PET-OMAD-S (machine-learned potential) run on Ca₂Al₄SeS₇ [Pm] finished: transverse speed of sound in a polycrystal = 2.975 km/s, elastic Debye temperature = 352.9 K
PET-OMAD-S+D3(BJ) (machine-learned potential) run on Ca₅As₇P [Cm] finished: transverse speed of sound in a polycrystal = 2.902 km/s, elastic Debye temperature = 336.6 K
PET-MAD-S 1.6 (machine-learned potential) run on Cu₂In₂STe₂Se [P1] finished: transverse speed of sound in a polycrystal = 1.929 km/s, elastic Debye temperature = 216.5 K
GGA-PBEsol run on SrYAl2Ga2 [Imm2] finished: transverse speed of sound in a polycrystal = 3.067 km/s, elastic Debye temperature = 368.3 K
GGA-PBEsol run on YCuSSe [Cmm2] finished: transverse speed of sound in a polycrystal = 2.227 km/s, elastic Debye temperature = 269.5 K
PET-OMat-S (machine-learned potential) run on Fe₆Pt₄NiPd [I4/mmm] finished: transverse speed of sound in a polycrystal = 2.541 km/s, elastic Debye temperature = 353.3 K
HSE run on Ta₂ZnAl [Amm2] finished: transverse speed of sound in a polycrystal = 2.421 km/s, elastic Debye temperature = 318.2 K
GGA-PBEsol run on GaPOSeS₂ [P1] finished: transverse speed of sound in a polycrystal = 2.300 km/s, elastic Debye temperature = 272.6 K
GGA-PBEsol run on ordered Al₀.₂₅In₀.₇₅Se [Pm3̄m] finished: transverse speed of sound in a polycrystal = 1.395 km/s, elastic Debye temperature = 164.3 K
MACE-MPA-0 (machine-learned potential) run on Ca₂MgSe₃ [Cc] finished: transverse speed of sound in a polycrystal = 1.544 km/s, elastic Debye temperature = 162.9 K
SevenNet-l3i5 (machine-learned potential) run on CdZnSi2SbP3 [P1] finished: transverse speed of sound in a polycrystal = 2.503 km/s, elastic Debye temperature = 295.3 K
GGA-PBEsol run on Al5PAs2Sb2 [R3m] finished: transverse speed of sound in a polycrystal = 3.057 km/s, elastic Debye temperature = 347.6 K